We ran r²SCAN on the (001) surface of orthorhombic V$_{2}$Mo$_{2}$O$_{11}$ (vanadium molybdenum oxide) (space group Pmmn, No. 59) and found that its E$_{vac}$ − E$_{VBM}$ is 8.1 eV.
We ran evGW0 on triclinic TiGeF$_{6}$ (space group P1, No. 1) and found that its calculated E$_{g}$ is 7.9 eV.
We ran r²SCAN on cubic ZrCu$_{2}$Zn intermetallic (space group Fm$\bar{3}$m, No. 225) and found that its formation enthalpy is -0.2 eV/atom.
We ran r2SCAN+rVV10 on trigonal Y$_{21}$CsB$_{28}$Cl$_{14}$ (space group P$\bar{3}$, No. 147) and found that its formation enthalpy is -1.2 eV/atom.
We ran r2SCAN+U on monoclinic KMo$_{2}$P$_{3}$O$_{12}$ (space group C2, No. 5) and found that its density is 3.42 g/cc and its decomposition energy (negative if stable) is -1 meV/atom.
When Ba2MgTe3 (space group Pnma) is calculated with r2SCAN+rVV10, the shear modulus μ is 18 GPa and the Young's modulus of elasticity is 46 GPa.
When trigonal Zr$_{7}$Mg$_{2}$C$_{3}$N$_{6}$ (space group P$\bar{3}$1m, No. 162) is calculated with GGA-PBEsol, the volume per atom is 12 Å3/atom.
We ran r2SCAN+rVV10 on orthorhombic AsP (space group Pnnm, No. 58) and found that its formation enthalpy is 0.1 eV/atom.
We ran HSE06 on tetragonal CuBe$_{2}$InSe$_{4}$ (copper beryllium indium selenide) (space group I$\bar{4}$, No. 82) and found that its volume per atom is 21 Å3/atom.
We ran r²SCAN on cubic Ho$_{6}$ScSe$_{8}$ (holmium scandium selenide) (space group Fm$\bar{3}$m, No. 225) (remark: 4f levels left out) and found that its calculated E$_{g}$ is 0.0 eV.
We ran r2SCAN+rVV10 on rhombohedral Sc$_{5}$SeS$_{4}$ (space group R$\bar{3}$m, No. 166) and found that its elongation of the Wulff shape is 1, its equilibrium morphology flatness is 1.01, its proportion of the equilibrium particle surface occupied by the dominant facet type is 95 %, its area-weighted mean surface energy from the Wulff construction is 0.78 J/m², its energy of formation of a 5 nm nanocrystal is -1.958 eV/atom and its particle sphericity from the Wulff construction is 0.81.
We ran r²SCAN on hexagonal KTiAs$_{2}$ (potassium titanium arsenide) (space group P6$_{3}$/mmc, No. 194) and found that its volume per atom is 24 Å3/atom.
When triclinic NiN$_{2}$O$_{6}$ (space group P$\bar{1}$, No. 2) is calculated with r2SCAN+U+rVV10, the density is 3.20 g/cc and the decomposition energy (negative if stable) is 27 meV/atom.
When triclinic Re$_{3}$MoTe$_{2}$Se$_{4}$S$_{2}$ (space group P1, No. 1) is calculated with r²SCAN, the density is 7.84 g/cc, the decomposition energy (negative if stable) is 133 meV/atom and the cohesive energy per atom is 4.44 eV/atom.
We ran r²SCAN on rhombohedral Ti$_{2}$O$_{2}$N (0001) (space group R$\bar{3}$m, No. 166) and found that its γ$_{surf}$ is 0.0 J/m².
When orthorhombic Cs$_{2}$WO$_{4}$ (cesium tungsten oxide) (space group Pnma, No. 62) is calculated with r²SCAN, the B$_{0}$ is 21 GPa.
We ran r²SCAN on trigonal Ca$_{4}$In$_{2}$Te$_{5}$ (calcium indium telluride) (space group P$\bar{3}$m1, No. 164) and found that its B$_{0}$ is 28 GPa.
We ran r2SCAN+rVV10 on orthorhombic Cs$_{5}$BiNbO$_{3}$ (cesium bismuth niobium oxide) (space group Cmc2$_{1}$, No. 36) and found that its area-weighted mean surface energy from the Wulff construction is 0.21 J/m², its proportion of the equilibrium particle surface occupied by the dominant facet type is 47 %, its equilibrium morphology flatness is 1.26, its elongation of the Wulff shape is 1.13, its particle sphericity from the Wulff construction is 0.91 and its energy of formation of a 5 nm nanocrystal is -1.510 eV/atom.
When hexagonal GaV$_{3}$O$_{9}$ (gallium vanadium oxide) (space group P6$_{3}$/m, No. 176) is calculated with r²SCAN, the density is 2.59 g/cc, the decomposition energy (negative if stable) is 22 meV/atom and the cohesive energy per atom is 5.65 eV/atom.
When orthorhombic Cu$_{2}$MgZrO$_{4}$ (copper magnesium zirconium oxide) (space group Pbcm, No. 57) is calculated with r²SCAN, the magnetization M is 0.0 Bohr magnetons per atom.
We ran r²SCAN on Li2Zn3S4 (space group P-42m) and found that its density is 3.43 g/cc, its decomposition energy (negative if stable) is 70 meV/atom and its cohesive energy per atom is 3.24 eV/atom.
We ran r²SCAN on Rh2AlB2 (space group Cmmm) and found that its formation enthalpy is -0.3 eV/atom.
We ran r²SCAN on monoclinic Mo$_{4}$GaSi$_{7}$ (molybdenum gallium silicide) (space group Pm, No. 6) and found that its volume per atom is 14 Å3/atom.
We ran r2SCAN+rVV10 on orthorhombic Li$_{3}$B$_{4}$N$_{4}$ (space group Immm, No. 71) and found that its formation enthalpy is -1.0 eV/atom.
We ran the RPA on formation and cohesion (on r2SCAN's orbitals) on orthorhombic Ti$_{2}$BN (space group Cmcm, No. 63) (remark: from hcp Ti) and found that its RPA-calculated E$_{form}$ is -1.33 eV/atom.
When orthorhombic ZnIr$_{2}$S$_{4}$ (zinc iridium sulfide) (space group Pnma, No. 62) is calculated with r²SCAN, the B$_{0}$ is 139 GPa.
We ran evGW0 on tetragonal Mg$_{2}$Rb$_{2}$BrCl$_{5}$ (space group P4/mmm, No. 123) and found that its calculated E$_{g}$ is 7.0 eV.
When trigonal BaC$_{3}$F (space group P$\bar{3}$m1, No. 164) is calculated with r²SCAN, the volume per atom is 14 Å3/atom.
When tetragonal NbGeSb (space group P4/nmm, No. 129) is calculated with revTPSS, the density is 8.42 g/cc and the electronic density of states at the Fermi level N(E$_{F}$) is 0.25 per eV per atom.
We ran r2SCAN+rVV10 on rhombohedral GeO$_{2}$ (space group R$\bar{3}$m, No. 166) (no spin) and found that its density is 5.41 g/cc and its cohesive energy per atom is 4.97 eV/atom. Experimentally, GeO2 (phase not stated) has a density of 4.28 g/cm³ and a cohesive energy of 5.01 eV per atom (heats of formation).
We ran r2SCANh on triclinic AcBi$_{12}$Sc$_{11}$O$_{36}$ (actinium bismuth scandium oxide) (space group P1, No. 1) and found that its calculated E$_{g}$ is 3.5 eV.
We ran r²SCAN on Li2Nb3Ga7O2 (space group Pmma) and found that its formation enthalpy is -0.8 eV/atom.